Simulation summary

Within PET-OMAD-S (machine-learned potential), the lanthanum yttrium antimonide La2YSb2 [P4/mbm, No. 127] is found to have an elastic stiffness constant C44 of 37.61 GPa, a ν_H of 0.313, an isotropic aggregate V_P of 3.631 km s⁻¹, a transverse elastic wave velocity in the polycrystal of 1.894 km s⁻¹ and a θ_D from elastic constants of 201.6 K.
Within r²SCAN, a (110)-oriented slab of intermetallic CuAl5 (slab thickness ca. 9 Å, Miller indices {111} in the underlying cubic lattice, In substitution at the outermost Al positions) is found to have a calculated E_gap of 0.00 eV.
A neutral O vacancy defect (Vac_O) (next to 1 Ir) in barium calcium iridium oxide Ba3CaIr2O9 [P-3m1, No. 164] (periodic cell with 30 atoms) was studied in r²SCAN, where its maximum host-atom displacement equals 0.267 Å.
Within r²SCAN, Ta replacing In (Ta_In) in 3R-AgInO2 (substituted fraction x = 1/7) is found to have a lattice parameter a of 3.274 Å, a c of 19.38 Å, a mean distance between the dopant and its 6 nearest neighbours of 2.012 Å and a change in average atomic volume of 1.629 %.
The (11-20) surface of magnesium cadmium zinc telluride Mg2CdZnTe4 [R3m, No. 160] (d_slab = 11.2 Å) was studied in HSE, where its mean nearest-neighbor separation equals 2.718 Å, its height difference between the highest and lowest nuclei in the film equals 9.691 Å and its smallest interatomic separation equals 2.591 Å.
The (110) surface of Ag3Al7 [C2/m] (5.8 Å film) was studied in vdW-DF-C09 (remark: doubtful), where its N(E) within ~0.2 eV of E_F equals 0.331 states/eV per atom.
Within HISS, a (100) film of W2RuNi (about 8 Å thick ({110} on the underlying tetragonal axes), with Rh for the outermost Ni) is found to have a work function of 4.82 eV.
Hf replacing Sr (Hf_Sr) (14-fold site) in intermetallic Sr5Al6 [P-6m2, No. 187] (substituted fraction x = 1/20) was studied in HISS, where its N(E) within ~0.4 eV of E_F equals 0.432 states/eV per atom.
A neutral Bi vacancy defect (Vac_Bi) (7-fold site) in manganese bismuth telluride MnBi2Te4 [P-1, No. 2] (periodic cell with 28 atoms) was studied in optPBE-vdW (remark: not the ground state), where its total spin magnetic moment of the cell equals 17 μB and its maximum site-projected spin moment equals 4.085 μB.
The (100) surface of beryllium mercury sulfide BeHg3S4 [I-42m, No. 121] (d_slab = 8.4 Å) was studied in r²SCAN+D3(BJ), where its ionization energy equals 6.45 eV.
Within r²SCAN, Rh16Al15Sb [Fm-3m] is found to have a lattice parameter a of 11.99 Å.
A neutral Y-on-In antisite in B2 YIn [Pm-3m] (32-atom cell, Y-rich) was studied in GGA-PBEsol, where its defect formation energy equals 0.19 eV.
Within HSE, the (0001) surface of vanadium carbide V3C2 [R-3c, No. 167] (d_slab = 4.6 Å) is found to have a work function of 5.39 eV.
Within HSEsol, Mo replacing Cr (Mo_Cr) in CrO5P [Cc, No. 9] (substituted fraction x = 1/4) is found to have a calculated widest gap in the density of states around E_F of 2.119 eV, a calculated E_gap (HOMO-LUMO) of 2.119 eV, a total spin magnetic moment of the cell of 4 μB and a maximum site-projected spin moment of 1.658 μB.
SnPbHgO2Cl2 [Cm] was studied in MACE-MPA-0 (machine-learned potential) (remark: doubtful: the cell and its end members may not have kept one structure), where its formation energy referenced to the C2/m phases of Pb2HgO2Cl2 and Sn2HgO2Cl2 equals -4.746 meV per atom.
Within r²SCAN, a neutral Pd vacancy (site 5 of 5) in Sc3Pd12Sb [P4/mmm] (32-atom cell) is found to have a N(E) within ~0.4 eV of E_F of 0.461 states/eV per atom.
Within HISS, Ta replacing Nb (Ta_Nb) in CNNbTi [I41md, No. 109] (substituted fraction x = 1/8) is found to have a N(E) within ~0.4 eV of E_F of 0.244 states/eV per atom.
Within HSE06+D3(BJ), a neutral Mo vacancy (site 2 of 3) in Mo3VS6Se2 [P3m1] (36-atom cell) is found to have a N(E) within ~0.4 eV of E_F of 0.137 states/eV per atom, an electron spin polarization in an energy window around E_F of 36.43 %, a total spin magnetic moment of the cell of 3.016 μB and a maximum site-projected spin moment of 1.196 μB.
intermetallic CaZn2GaAl [I-4m2, No. 119] was studied in DFT-LDA (remark: doubtful: it includes the strain energy of another functional's geometry), where its E_form equals -0.30 eV atom⁻¹.
Within SevenNet-l3i5+D3(BJ) (machine-learned potential), the barium cadmium bismuth fluoride BaCdBiF [P4/nmm, No. 129] (remark: doubtful: the cell is unstable against strain in DFT) is found to have a bulk elastic modulus of 52 GPa.
Within DFT-LDA, the K2Mg2O7Si2(10-10) surface [P-31m, No. 162] (d_slab = 4.4 Å) (remark: doubtful: it includes the strain energy of another functional's geometry) is found to have a specific surface energy of 1.22 J/m².
the Pb5S4Te(010) surface [Immm, No. 71] (d_slab = 12.1 Å) was studied in PET-OMAD-S (machine-learned potential), where its specific surface energy equals 0.14 J/m².
A neutral In vacancy defect (Vac_In) (next to 2 Al and 10 In) in intermetallic In7Al [Fm-3m, No. 225] (Al-rich case, periodic cell with 32 atoms) was studied in WC (remark: doubtful: it includes the strain energy of another functional's geometry), where its defect formation energy equals 0.27 eV.
A neutral Ti vacancy in MnB2TiO6 [R-3] (40-atom cell, from the pure elements) was studied in BEEF-vdW (remark: doubtful: it includes the strain energy of another functional's geometry), where its defect formation energy equals 8.28 eV.
Within r²SCAN+rVV10, the calcium lead molybdenum oxide CaPb3Mo2O10 [Pmm2, No. 25] (remark: doubtful) is found to have a directionally averaged hole effective mass (harmonic mean) of 1.200 m₀.
H6KLiNaRh [F-43m, No. 216] was studied in r²SCAN, where its transverse elastic wave velocity in the polycrystal equals 3.010 km s⁻¹ and its θ_D from elastic constants equals 451.1 K.
Within HSE, Zn replacing Ge (Zn_Ge) in C2GaGeMo4 [P-6m2, No. 187] (substituted fraction x = 1/4) is found to have a N(E) within ~0.4 eV of E_F of 0.408 states/eV per atom.
Within HSE, the intermetallic WAg(100) surface [Cmme, No. 67] (d_slab = 9.4 Å) (remark: doubtful: it includes the strain energy of another functional's geometry) is found to have a specific surface energy of 1.84 J/m².
The (010) surface of lanthanum yttrium phosphide LaY4P5 [Immm, No. 71] (d_slab = 11.4 Å) was studied in r²SCAN, where its work function equals 3.88 eV.
Within WC, neutral antisite Pd on the Bi sublattice (Pd_Bi) (5-fold site) in Bi3GePd4Sr2 [P-4m2, No. 115] (periodic cell with 30 atoms) is found to have a N(E) within ~0.4 eV of E_F of 0.541 states/eV per atom.
Within BEEF-vdW, Bi2Te3-type In2Te3 [R-3m, No. 166] is found to have a N(E) within ~0.4 eV of E_F of 0.389 states/eV per atom.
fergusonite LuO4Ta [C2/c, No. 15] was studied in HSE, where its lattice parameter a equals 6.912 Å, its length of lattice vector b equals 10.86 Å and its c equals 5.022 Å.